| Compound | Space group | System | Theory | Result |
|---|---|---|---|---|
| Hf$_2$SiN$_4$ | I-42d, #122 | -1.2% equibiaxial strain in (001) | MACE-MPA-0+D3(BJ) (machine-learned potential) | E(ε) − E(0) 3.821 meV atom⁻¹; mean in-plane normal stress in the tension-positive convention -4.194 GPa |
| cristobalite-type BAsO4 | I-4 | -0.75% biaxial strain in the (110) plane | PET-OMat-S (machine-learned potential) | E(ε) − E(0) 0.504 meV atom⁻¹; mean in-plane normal stress in the tension-positive convention -0.909 GPa |
| BiAsSe2Te | - | sheet, +2% biaxial strain in its plane | PBE | E(ε) − E(0) 5.517 meV atom⁻¹; average in-plane stress (tensile positive) 1.585 N/m |
| omega-phase Ti | - | +0.5% strain applied along the [11-20] axis | spline MEAM (force field) | E(ε) − E(0) 0.165 meV atom⁻¹; σ (uniaxial, tension positive) 0.621 GPa |
| CdCl$_2$ | R-3m, #166 | +0.75% equibiaxial strain in (0001) | rev-vdW-DF2 | E(ε) − E(0) 0.303 meV atom⁻¹; mean in-plane normal stress in the tension-positive convention 0.478 GPa |
| PbSnTe$_2$ | Pmma, #51 | +1% equibiaxial strain in (001) | PET-OMat-S (machine-learned potential) | E(ε) − E(0) 1.102 meV atom⁻¹; mean in-plane normal stress in the tension-positive convention 0.514 GPa |
| Co11Pd3 | P3m1 | -2.4% biaxial strain in the (0001) plane | EAM (force field) | E(ε) − E(0) 14.87 meV atom⁻¹; mean in-plane normal stress in the tension-positive convention -8.690 GPa |
| RbLuSe2 | R-3m | +1.5% uniaxial strain along [0001] | PBEsol | E(ε) − E(0) 1.303 meV atom⁻¹; σ (uniaxial, tension positive) 0.945 GPa |